Pd4 Pt1 Ti5 [P4/mmm]
functional: r²SCAN
Fermi-level DOS projected onto Ti 3d orbitals (per eV per Ti atom): 1.08
Fermi-level DOS projected onto Pd 4d orbitals (per eV per Pd atom): 0.23
Fermi-level DOS projected onto Pt 5d orbitals (per eV per Pt atom): 0.25

Au1 Ga1 Sc1 [P$\bar{6}$m2]
functional: r²SCAN
Fermi-level DOS projected onto Sc 3d orbitals (per eV per Sc atom): 0.56
Fermi-level DOS projected onto Au 5d orbitals (per eV per Au atom): 0.049
Fermi-level DOS projected onto Ga 4s orbitals (per eV per Ga atom): 0.017
Fermi-level DOS projected onto Ga 4p orbitals (per eV per Ga atom): 0.13

Ba2 Ga4 In1 Zn3 [P$\bar{4}$m2]
functional: r²SCAN
Fermi-level DOS projected onto Ba 5d orbitals (per eV per Ba atom): 0.48
Fermi-level DOS projected onto Zn 3d orbitals (per eV per Zn atom): 0.013
Fermi-level DOS projected onto In 5s orbitals (per eV per In atom): 0.032
Fermi-level DOS projected onto In 5p orbitals (per eV per In atom): 0.20
Fermi-level DOS projected onto Ga 4s orbitals (per eV per Ga atom): 0.037
Fermi-level DOS projected onto Ga 4p orbitals (per eV per Ga atom): 0.47

Ga2 Tb1 [P6/mmm]
functional: r²SCAN
Fermi-level DOS projected onto Tb 5d orbitals (per eV per Tb atom): 0.70
Fermi-level DOS projected onto Ga 4s orbitals (per eV per Ga atom): 0.011
Fermi-level DOS projected onto Ga 4p orbitals (per eV per Ga atom): 0.16

Bi2 Mg1 Sc6 [P$\bar{6}$2m]
functional: r²SCAN
Fermi-level DOS projected onto Sc 3d orbitals (per eV per Sc atom): 1.07
Fermi-level DOS projected onto Bi 6s orbitals (per eV per Bi atom): 0.003
Fermi-level DOS projected onto Bi 6p orbitals (per eV per Bi atom): 0.043

Ca6Rh2Ag [Immm]
functional: r²SCAN
Fermi-level DOS projected onto Ca 3d orbitals (per eV per Ca atom): 0.36
Fermi-level DOS projected onto Rh 4d orbitals (per eV per Rh atom): 0.31
Fermi-level DOS projected onto Ag 4d orbitals (per eV per Ag atom): 0.027

Ba4Pt3Zn [Pmm2]
functional: r²SCAN
Fermi-level DOS projected onto Ba 5d orbitals (per eV per Ba atom): 0.57
Fermi-level DOS projected onto Pt 5d orbitals (per eV per Pt atom): 0.093
Fermi-level DOS projected onto Zn 3d orbitals (per eV per Zn atom): 0.007

MnAu3Te4 [P-43m]
functional: r2SCAN+rVV10
Fermi-level DOS projected onto Mn 3d orbitals (per eV per Mn atom): 0.19
Fermi-level DOS projected onto Au 5d orbitals (per eV per Au atom): 0.20
Fermi-level DOS projected onto Te 5s orbitals (per eV per Te atom): 0.010
Fermi-level DOS projected onto Te 5p orbitals (per eV per Te atom): 0.59

Fe2 Pt1 W1 [P4/mmm]
functional: r²SCAN
Fermi-level DOS projected onto W 5d orbitals (per eV per W atom): 0.86
Fermi-level DOS projected onto Fe 3d orbitals (per eV per Fe atom): 0.55
Fermi-level DOS projected onto Pt 5d orbitals (per eV per Pt atom): 0.33

SmPtGe2 [Immm]
functional: r²SCAN
Fermi-level DOS projected onto Sm 5d orbitals (per eV per Sm atom): 0.41
Fermi-level DOS projected onto Pt 5d orbitals (per eV per Pt atom): 0.16
Fermi-level DOS projected onto Ge 4s orbitals (per eV per Ge atom): 0.030
Fermi-level DOS projected onto Ge 4p orbitals (per eV per Ge atom): 0.20

Ni2 Pt1 Zn1 [P4/mmm]
functional: r²SCAN
Fermi-level DOS projected onto Ni 3d orbitals (per eV per Ni atom): 0.81
Fermi-level DOS projected onto Pt 5d orbitals (per eV per Pt atom): 0.30
Fermi-level DOS projected onto Zn 3d orbitals (per eV per Zn atom): 0.019

CaMg4Zn2 [R-3m]
functional: r²SCAN
Fermi-level DOS projected onto Ca 3d orbitals (per eV per Ca atom): 0.77
Fermi-level DOS projected onto Zn 3d orbitals (per eV per Zn atom): 0.003

Au2 In1 La1 [P6$_{3}$/mmc]
functional: r²SCAN
Fermi-level DOS projected onto La 5d orbitals (per eV per La atom): 0.83
Fermi-level DOS projected onto La 4f orbitals (per eV per La atom): 0.087
Fermi-level DOS projected onto Au 5d orbitals (per eV per Au atom): 0.10
Fermi-level DOS projected onto In 5s orbitals (per eV per In atom): 0.051
Fermi-level DOS projected onto In 5p orbitals (per eV per In atom): 0.71

Cu4 Ni1 [R$\bar{3}$m]
functional: r²SCAN
Fermi-level DOS projected onto Ni 3d orbitals (per eV per Ni atom): 0.88
Fermi-level DOS projected onto Cu 3d orbitals (per eV per Cu atom): 0.098

Bi4 Pd5 [C2/m]
functional: r²SCAN
Fermi-level DOS projected onto Pd 4d orbitals (per eV per Pd atom): 0.27
Fermi-level DOS projected onto Bi 6s orbitals (per eV per Bi atom): 0.059
Fermi-level DOS projected onto Bi 6p orbitals (per eV per Bi atom): 0.53

Ir4 Li1 Si3 Th2 [P$\bar{4}$m2]
functional: r²SCAN
Fermi-level DOS projected onto Th 6d orbitals (per eV per Th atom): 0.79
Fermi-level DOS projected onto Th 5f orbitals (per eV per Th atom): 0.28
Fermi-level DOS projected onto Ir 5d orbitals (per eV per Ir atom): 0.34
Fermi-level DOS projected onto Si 3p orbitals (per eV per Si atom): 0.37

Hf1 Pd2 Y1 [P4/mmm]
functional: r²SCAN
Fermi-level DOS projected onto Y 4d orbitals (per eV per Y atom): 1.17
Fermi-level DOS projected onto Hf 5d orbitals (per eV per Hf atom): 0.96
Fermi-level DOS projected onto Pd 4d orbitals (per eV per Pd atom): 0.22

Ti6InBi [Amm2]
functional: r²SCAN
Fermi-level DOS projected onto Ti 3d orbitals (per eV per Ti atom): 0.88
Fermi-level DOS projected onto In 5s orbitals (per eV per In atom): 0.008
Fermi-level DOS projected onto In 5p orbitals (per eV per In atom): 0.17
Fermi-level DOS projected onto Bi 6s orbitals (per eV per Bi atom): 0.006
Fermi-level DOS projected onto Bi 6p orbitals (per eV per Bi atom): 0.078

ScMnPt6 [P4/mmm]
functional: r²SCAN
Fermi-level DOS projected onto Sc 3d orbitals (per eV per Sc atom): 0.27
Fermi-level DOS projected onto Mn 3d orbitals (per eV per Mn atom): 0.25
Fermi-level DOS projected onto Pt 5d orbitals (per eV per Pt atom): 0.85

Ca5 In1 Pt2 [I4/mcm]
functional: r²SCAN
Fermi-level DOS projected onto Ca 3d orbitals (per eV per Ca atom): 0.19
Fermi-level DOS projected onto Pt 5d orbitals (per eV per Pt atom): 0.050
Fermi-level DOS projected onto In 5s orbitals (per eV per In atom): 0.025
Fermi-level DOS projected onto In 5p orbitals (per eV per In atom): 0.50

Ca3Ag2Zn [Cmmm]
functional: r²SCAN
Fermi-level DOS projected onto Ca 3d orbitals (per eV per Ca atom): 0.76
Fermi-level DOS projected onto Ag 4d orbitals (per eV per Ag atom): 0.035
Fermi-level DOS projected onto Zn 3d orbitals (per eV per Zn atom): 0.005

Ir1 Rh3 [Cmmm]
functional: r²SCAN
Fermi-level DOS projected onto Rh 4d orbitals (per eV per Rh atom): 1.14
Fermi-level DOS projected onto Ir 5d orbitals (per eV per Ir atom): 1.04

In4 Li1 Mn1 Se8 [R3m]
functional: r2SCAN+rVV10
Fermi-level DOS projected onto Mn 3d orbitals (per eV per Mn atom): 0.65
Fermi-level DOS projected onto In 5s orbitals (per eV per In atom): 0.005
Fermi-level DOS projected onto In 5p orbitals (per eV per In atom): 0.013
Fermi-level DOS projected onto Se 4p orbitals (per eV per Se atom): 0.27

K2NiF4-type Ba$_{2}$RuO$_{4}$
functional: r²SCAN
Fermi-level DOS projected onto Ba 5d orbitals (per eV per Ba atom): 0.044
Fermi-level DOS projected onto Ru 4d orbitals (per eV per Ru atom): 1.29
Fermi-level DOS projected onto O 2p orbitals (per eV per O atom): 0.14

Ba3 In2 Zn4 [C2/m]
functional: r²SCAN
Fermi-level DOS projected onto Ba 5d orbitals (per eV per Ba atom): 0.89
Fermi-level DOS projected onto Zn 3d orbitals (per eV per Zn atom): 0.008
Fermi-level DOS projected onto In 5s orbitals (per eV per In atom): 0.034
Fermi-level DOS projected onto In 5p orbitals (per eV per In atom): 1.08

Ba3Te2Br [C2/m]
functional: r2SCAN+rVV10
Fermi-level DOS projected onto Ba 5d orbitals (per eV per Ba atom): 0.63
Fermi-level DOS projected onto Te 5s orbitals (per eV per Te atom): 0.001
Fermi-level DOS projected onto Te 5p orbitals (per eV per Te atom): 0.035
Fermi-level DOS projected onto Br 4p orbitals (per eV per Br atom): 0.027

Fe3 Pt12 W1 [P4/mmm]
functional: r²SCAN
Fermi-level DOS projected onto W 5d orbitals (per eV per W atom): 1.46
Fermi-level DOS projected onto Fe 3d orbitals (per eV per Fe atom): 0.58
Fermi-level DOS projected onto Pt 5d orbitals (per eV per Pt atom): 0.53

Co1 Rh1 W2 [P4/mmm]
functional: r²SCAN
Fermi-level DOS projected onto W 5d orbitals (per eV per W atom): 0.47
Fermi-level DOS projected onto Co 3d orbitals (per eV per Co atom): 0.31
Fermi-level DOS projected onto Rh 4d orbitals (per eV per Rh atom): 0.38

Pu1 Se5 Y4 [Immm]
functional: r²SCAN
Fermi-level DOS projected onto Y 4d orbitals (per eV per Y atom): 0.73
Fermi-level DOS projected onto Pu 6d orbitals (per eV per Pu atom): 0.40
Fermi-level DOS projected onto Pu 5f orbitals (per eV per Pu atom): 1.41
Fermi-level DOS projected onto Se 4p orbitals (per eV per Se atom): 0.077

Au8 Cu4 La1 [I4/mmm]
functional: r²SCAN
Fermi-level DOS projected onto La 5d orbitals (per eV per La atom): 0.53
Fermi-level DOS projected onto La 4f orbitals (per eV per La atom): 0.079
Fermi-level DOS projected onto Cu 3d orbitals (per eV per Cu atom): 0.11
Fermi-level DOS projected onto Au 5d orbitals (per eV per Au atom): 0.070

BaPtAsO6 [P312]
functional: r²SCAN
Fermi-level DOS projected onto Ba 5d orbitals (per eV per Ba atom): 0.014
Fermi-level DOS projected onto Pt 5d orbitals (per eV per Pt atom): 0.45
Fermi-level DOS projected onto As 4s orbitals (per eV per As atom): 0.002
Fermi-level DOS projected onto As 4p orbitals (per eV per As atom): 0.011
Fermi-level DOS projected onto O 2p orbitals (per eV per O atom): 0.13

TiFe6Si5 [Immm]
functional: r²SCAN
Fermi-level DOS projected onto Ti 3d orbitals (per eV per Ti atom): 0.006
Fermi-level DOS projected onto Fe 3d orbitals (per eV per Fe atom): 0.075
Fermi-level DOS projected onto Si 3p orbitals (per eV per Si atom): 0.003